Calculated properties

When the ligand transfer F* + HCl → Cl* + HF, which hands Cl to a top Sc atom (originally bonded to 6 F) on ScF3(100) surface at a six-coordinate site (1.62 nm² supercell) is calculated with r2SCAN+rVV10 (remark: this method missed its lab check on barriers; a barrierless path may exist; a higher saddle may lie on the way; a lower path may exist), the activation barrier (from the adsorbed state) is 0.04 eV, the transition-state energy (relative to the separated reactants) is -0.35 eV and the reverse barrier (from the adsorbed products) is 0.76 eV.
We ran ωB97X-D3(BJ) on the gas-phase addition pathway from RuOF4 + SiH2Cl2 to Ru(SiH2ClO)ClF4 (remark: spin-contaminated; a species has a lower, rearranged form) and found that its reaction entropy at 298 K and 1 bar is -152.4 J/(mol K) and its zero-point contribution to the reaction enthalpy is 2.5 kJ/mol.
We ran rev-vdW-DF2 on the reaction ZrCl4(g) + 4/3 Si3H8(g) → ZrSi2(s) + 2 SiCl2(g) + 16/3 H2(g) (remark: this method missed its lab check, putting depositions too far uphill) and found that its electronic reaction energy is 2.46 eV, its reaction free energy with each gas at 1 bar (200 °C) is -0.43 eV, its reaction free energy with each gas at 1 bar (300 °C) is -0.97 eV and its reaction free energy with each gas at 1 bar (400 °C) is -1.51 eV.
We ran DFT (r2SCAN) on a N–As defect pair (N_i–As_N) in GaN (μ_tot(q = +2) = 1 μB, μ_tot(q = +1) = 0 μB) (remark: it has rearranged away from the named sites; one charge is never the lowest (negative U); the pair isn't bound at some charges; this method missed its lab check) and found that its transition level above valence band (+2/+1) is 0.67 eV and its transition level below conduction band (+2/+1) is 1.70 eV.
When an O atom (neighbours Ga at 1.94 Å (which has 4 O), Zn at 2.06 Å (4 O), In at 2.20 Å (5 O), In at 2.40 Å (5 O); 2.63 Å from the defect) at an O vacancy (charge +2; the missing O was bonded to 3 In; nearest metals In at 2.2 Å, In at 2.5 Å, In at 3.1 Å, Ga at 3.5 Å and In at 3.5 Å) in amorphous 3:1:1 indium-gallium-zinc oxide (1 eV broadening, energies calibrated against the measured ZnO peak) is calculated with LAK with a full core hole on r2SCAN geometries (remark: not checked against measurements; a learned potential made the glass), the peak cross-section of the O K-edge absorption (1st of 3 peaks) is 0.97 Mb, the peak cross-section of the O K-edge absorption (2nd of 3 peaks) is 0.63 Mb and the peak cross-section of the O K-edge absorption (3rd of 3 peaks) is 0.47 Mb.
We ran ωB97X-D3(BJ) on gaseous TePhCl⁻ (doublet, anion of: chloro(phenyl)tellurium) and found that its Te-C distance (center to ligand) is 2.102 Å, its Te-Cl distance is 2.888 Å and its C-Te-Cl angle is 92 degrees.
We ran transition-state theory on RPBE//r2SCAN+rVV10 on the reaction TiCl2* → TiCl* + Cl* (further dissociation; following TiCl4 → TiCl3* + Cl* and then TiCl3* → TiCl2* + Cl*; the grafted Ti is bonded to four W of the surface) on clean (110) surface of W (1.13 nm² supercell) (remark: not checked against measurements) and found that its log10 of the rate constant of crossing the barrier in s⁻¹ (100 °C) is 2.3, its log10 of the rate constant of crossing the barrier in s⁻¹ (200 °C) is 4.5, its log10 of the rate constant of crossing the barrier in s⁻¹ (300 °C) is 5.9 and its log10 of the rate constant of crossing the barrier in s⁻¹ (400 °C) is 6.9.
We ran transition-state theory on PBEsol with r2SCAN+rVV10's prefactor on an isolated Ge adatom on clean wurtzite ZnO(10-10) (remark: the same calculation in r2SCAN+rVV10 missed its lab check on barriers; the adatom is metastable, as it's lower once it enters or rearranges the surface) and found that its rate per path of hopping in the second easiest direction (25 °C) is 1.2e-09 s⁻¹, its rate per path of hopping in the second easiest direction (100 °C) is 2.2e-05 s⁻¹, its rate per path of hopping in the second easiest direction (250 °C) is 1.6 s⁻¹ and its rate per path of hopping in the second easiest direction (400 °C) is 790 s⁻¹.
When Re diffusing along a symmetric Σ5 (210)[001] tilt boundary in BCC molybdenum is calculated with DFT (r2SCAN) (remark: this method missed its lab check; may depend on the cell's width), the segregation energy from its most stable site in bulk Mo (negative if bound) is -0.30 eV.
When a layer of atomic F on the Si-terminated C49-TiSi2(021) surface (axes a < c < b, 4.9 F atoms/nm²) is calculated with RPBE on rescaled rev-vdW-DF2 geometries (remark: the same calculation in rev-vdW-DF2 missed its lab check on pure metals; the real surface would probably be partly covered by its own adatoms), the mean adsorption energy per F atom (F taken from gaseous HF minus ½ H2, negative if exothermic) is -1.04 eV.
We ran r2SCAN+rVV10 on the reaction Se-Se + HF → Se-F + H-Se of one molecule with one Se-Se bond in glassy As2Se3 (at one 2.33 Å bond picked as typical, with the attacked Se bonded to 1 Se and 1 As, and the leaving Se to 1 Se and 1 As at an angle of 103° to the bond, with the molecule beside it, before it reacts) (remark: a learned potential made the glass) and found that its Bader charge of the attacked Se is -0.18 e, its Bader charge of the leaving Se is -0.13 e, its Bader charge of the molecule's F is -0.81 e and its Bader charge of the transferred H is 0.70 e.
When CCHCHCCHC(ads) → CHCHCCHC(ads) + C(ads) on tetragonal MoSi2(110) with mixed Mo–Si termination is calculated with optB88-vdW//rev-vdW-DF2 (remark: the same calculation in rev-vdW-DF2 missed its lab check; the barrier may be too low, as DFT didn't follow the whole path), the activation barrier from the adsorbed reactant is 1.52 eV.
We ran DFT (r2SCAN) on Ti on Si's site next to a vacancy of C in 4H-SiC (space group P63mc) (4H polytype, charge +2, on the C site with 4 Si at 1.88 to 1.90 Å and the Si site with 4 C at 1.88 to 1.89 Å, atom: Ti with 3 C at 1.99 to 2.04 Å, part of the defect) (remark: the vacancy's electrons may be shared out unevenly) and found that its Bader charge of Ti (ground state) is 1.68 e.
We ran r2SCAN+rVV10 on a C atom (bonded to N and 3 C; C-N 1.48 Å, C-C 1.52 to 1.53 Å) of intact adsorbed SiH2(NHtBu)2 on clean Si(100)-p(2×2) with buckled dimers (θ = 0.42 nm⁻²) (remark: at best metastable, as a reacted form is lower) and found that its height above the adsorbate-free surface's top heavy atom is 2.9 Å.
We ran DFT (PBEsol) on Ti transport along the Σ11 (113)/[1-10] symmetric tilt grain boundary in face-centred cubic Rh (remark: the same calculation in r2SCAN missed its lab check) and found that its migration barrier of the pair of substitutional Ti and a vacancy on Rh sites (along [1-10]) is 0.97 eV and its migration barrier of the pair of substitutional Ti and a vacancy on Rh sites (along [33-2]) is 1.96 eV.
When BP (F-43m) with 6.25% of the B atoms replaced by Mg (2.7×10²¹ cm⁻³) (neutral dopants in a periodic supercell, undoped r2SCAN lattice parameters, without SOC) is calculated with DFT (r2SCAN) (remark: not checked against measurements), the Fermi level below the valence band edge (undoped host with as many holes in rigid bands) is 0.552 eV and the density of states at the Fermi level (undoped host with as many holes in rigid bands) is 7.8e+21 per eV per cm³.
We ran HSE06 ΔSCF on r2SCAN geometries on Au on the Zr site in monoclinic ZrO2 (charge +1, atom: O with 3 Zr at 2.07 to 2.14 Å, 2.9 Å from the defect) (remark: such values missed their lab check) and found that its core-level O 1s binding-energy shift (relative to the same site in the perfect crystal) is -0.51 eV and its core-level O 1s binding-energy shift (relative to the mean over O's sites in the perfect crystal) is -0.26 eV.
We ran ωB97M-V/SMD//B3LYP-D4 on the fourth transition state in the aqueous cleavage of the Si-O bond of SiF3-OTi(OH)3 (a cluster model of a silicate of Ti) by OH⁻ (3 further explicit waters, etchant at 1 mol/L, associative path; at this point: Si-O breaks) and found that its Si-O Wiberg bond order (bond to the leaving group) is 0.11, its intrinsic atomic orbital charge on the central Si is 1.98 e and its intrinsic atomic orbital charge on the leaving O is -0.71 e.
When an ordered monolayer of the amine C8H19N (R-NH2 → RNH2*, R = octyl) on clean AlN(10-10) surface (4.32 molecules per square nanometre, with 2 in the computational cell) is calculated with optB88-vdW on rev-vdW-DF2 geometries (remark: not checked against measurements; protons moved, so the layer isn't quite the equation's product), the reaction energy per molecule (from the uncoated surface and the gas, negative if favourable) is -3.34 eV.
We ran hybrid DFT (HSE06) on Ag on the Be site in wurtzite BeO (space group P63mc) and found that its emission width at 300 K (electron capture at charge 0) is 0.81 eV.
We ran HSE06 on r2SCAN geometries on 4H-SiC (P63mc) with Mg on 6.25% of the Si sites (3.0×10²¹ cm⁻³) (periodic array of neutral dopants, site beside 4 C (quasi-cubic), at the undoped r2SCAN lattice, site symmetry 3m, no spin-orbit coupling) (remark: not checked against measurements; another form is close in energy, and other methods may prefer it) and found that its magnetic moment per dopant is 2 μB, its magnetic moment on Mg is 0.09 μB and its magnetic moment on Mg's neighbors is 0.98 μB.
We ran HSE06 on r2SCAN geometries on an H atom (neighbours Zn at 1.65 Å (which has 3 O), Zn at 1.79 Å (4 O); nearest O at 2.67 and 2.68 Å) at interstitial H (charge -1; as H on metal; nearest metals Zn at 1.6 Å, Zn at 1.8 Å, Ga at 2.8 Å, Zn at 2.9 Å and Zn at 2.9 Å) in a-GaZnO (Ga:Zn = 1:1) (remark: such values missed their lab check, which had only other elements; a learned potential made the glass; usually not the lowest form at this charge) and found that its quadrupole coupling C_Q of ²H is 0.066 MHz and its field-gradient asymmetry η is 0.22.
When an ordered monolayer of C6H6O (R-OH → RO* + ½ H2, R = phenyl) on adsorbate-free Ir(111) surface (4.49 molecules per square nanometre, with 2 in the computational cell) is calculated with rev-vdW-DF2 (remark: this kind of calculation missed its lab check; such tilts were far too large), the mean tilt of the tails from the surface normal is 45 degrees.
When a Sr–Ga defect pair (Sr_Hf–Ga_Hf) in ordered Hf0.5Zr0.5O2 (space group Pc) (polar orthorhombic phase, Hf and Zr in alternate (001) planes, charge -3, atom: Ga with 5 O at 1.89 to 2.28 Å, part of the defect) is calculated with r2SCAN ΔSCF (remark: such values missed their lab check, which had only other elements), the core-level Ga 2p binding-energy shift (relative to Ga on Hf's site at charge -1) is -0.25 eV, the initial-state part of the Ga 2p shift (relative to Ga on Hf's site at charge -1) is -0.23 eV and the final-state (screening) part of the Ga 2p shift (relative to Ga on Hf's site at charge -1) is -0.02 eV.
We ran r2SCAN+rVV10//rev-vdW-DF2 on the reaction CH3CH2I* → CH2CH2I* + H* on Ru(0001) precovered with 11.8 F per nm² (1.02 nm² cell) (remark: the same calculation in rev-vdW-DF2 missed its lab check on clean surfaces' barriers; the barrier may be far too high, as the path may not begin at the reactant's lowest pose; the clean surface's value is doubtful; the top lies below the separated reactants or products) and found that its energy of the transition state less that on the clean surface, both relative to the gas is 1.69 eV.
When Ca on Hf's site next to a vacancy of O in monoclinic HfO2 (space group P21/c) (in its lowest form at each charge) is calculated with hybrid DFT (HSE06) (remark: not checked against measurements), the relaxation volume (charge -1, Fermi level at the valence band top) is 5.4 Å³ and the relaxation volume (charge -1, Fermi level at the conduction band bottom) is 5.4 Å³.
We ran HISS + transition-state theory with a kT/h prefactor on a near-interface N dangling bond with mixed back bonds (two Ga, one Al) for Si3N4 on polar-oriented Al0.25Ga0.75N (0.9 Å into the Al0.25Ga0.75N from interface 2, the N face, (000-1), of Al0.25Ga0.75N against Si3N4, total charge +1, reaction: N-H + H on an anion → bare N + H2) (remark: one path at one site in one model; a lower spin state wasn't relaxed; not checked against measurements) and found that its log10 of the zero-point-corrected forward rate per second (at 125 °C) is -60.0 and its log10 of the zero-point-corrected forward rate per second (at 400 °C) is -30.0.
We ran DFT (PBEsol) on monoclinic (P21/c) HfO2 with In on 6.25% of the cation sites and compensating vacancies on 1.56% of the O sites (clamped to the polar phase's (111) plane at +2% biaxial strain, in its own lowest orientation, one quasi-random Hf30In2O63 cell) (remark: not checked against measurements) and found that its energy relative to the polar Pca21 film is -17.3 meV per formula unit.
When a Ga atom (bonded to 4 O at 1.81 to 1.95 Å) in amorphous In-Ga oxide (In:Ga = 2:1) (defect-free, quenched sample 3) is calculated with LAK on r2SCAN geometries (remark: such values missed their lab check; a learned potential made the glass), the quadrupole coupling C_Q of ⁷¹Ga is -10.8 MHz.
We ran TASK on r2SCAN geometries on Si-doped GaP (F-43m, 7.7×10²⁰ cm⁻³, 3.12% of Ga sites substituted) (neutral dopants in a periodic supercell, undoped r2SCAN lattice parameters, without SOC) (remark: not checked against measurements; the sampled k-points may miss some valleys) and found that its Fermi level above the conduction band edge (undoped host with as many electrons in jellium) is 0.225 eV.
We ran r2SCAN+rVV10 on a parallel-plate capacitor of wurtzite-type Al0.67Sc0.33N(0001) with both Mo(110) plates grounded (8 cation planes thick, ordered alloy with zigzag chains of the rarer cation, bcc Mo strained to fit the film, single domain, with Y in place of all the outermost cations at its top interface) (remark: not checked against measurements; an interface reacted; an energy is sensitive to spin) and found that its energy difference between the polarities (polarized up minus down) is 0.08 J/m².
When a surface In atom (bonded to 3 As, and to N of the adsorbate; 0.2 Å below the adsorbate-free surface's top heavy atom) beside the adsorbed product of the step SiMe3(NMe2) → SiMe3* + NMe2* on clean InAs(110) (θ = 0.64 nm⁻²) is calculated with r2SCAN+rVV10 (remark: the product may have lower forms), the shortest bond length In-As is 2.62 Å, the longest bond length In-As is 2.72 Å and the bond length In-N (to the adsorbate) is 2.08 Å.